DFT results

## monoclinic HgZn$_{3}$S$_{4}$ (Cm)
PBE results
E$_{form}$: -0.61 eV/atom

## monoclinic GaAl$_{3}$N$_{4}$ (Pm), Pm ordering, 38% unlike pairs
LDA results
remark: doubtful: it includes the strain energy of another functional's geometry
E$_{form}$: -1.44 eV/atom

## AlB5N3P3 (C2)
PBE+D3(BJ) results
E$_{form}$: -0.34 eV/atom

## LiHgAs3O6 (R3)
PBEsol results
E$_{form}$: -1.16 eV/atom

## orthorhombic MnOsCoNi₅ (No. 25)
PBEsol results
E$_{form}$: 0.05 eV/atom

## trigonal B$_{5}$AlSb$_{6}$ (P3m1)
r2SCAN results
E$_{form}$: 0.32 eV/atom

## BaMn5O7 (P63mc)
PBE+U results
E$_{form}$: -2.06 eV/atom

## tetragonal TiTa$_{3}$O$_{8}$ (P4/mmm)
PBE results
remark: doubtful
E$_{form}$: -2.48 eV/atom

## tetragonal BaSr$_{2}$Nb$_{3}$O$_{9}$ (P4/mmm)
PBE results
E$_{form}$: -2.86 eV/atom

## hexagonal VW$_{2}$N$_{3}$ (P$\bar{6}$m2)
PBE results
E$_{form}$: -0.68 eV/atom

## monoclinic W$_{3}$CoGe$_{2}$Si$_{6}$ (C2/m)
SevenNet-l3i5 (machine-learned potential) results
E$_{form}$: -0.22 eV/atom

## VSClBr (Imm2)
PBE+D3(BJ) results
E$_{form}$: -0.88 eV/atom

## orthorhombic In$_{2}$TeS (Ima2)
PBEsol results
remark: doubtful: it includes the strain energy of another functional's geometry
E$_{form}$: -0.31 eV/atom

## tetragonal gallium antimonide (GaSb) (P4/mmm)
SCAN results
remark: doubtful: it includes the strain energy of another functional's geometry
E$_{form}$: 0.17 eV/atom
observed: GaSb (F-43m): formation enthalpy -41.8 kJ/mol (298 K)

## orthorhombic Sc$_{6}$InN$_{7}$ (Immm)
PET-MAD-S 1.6 (machine-learned potential) results
E$_{form}$: -1.90 eV/atom

## orthorhombic NaThCuS$_{3}$ (Cmcm)
PBEsol results
E$_{form}$: -1.42 eV/atom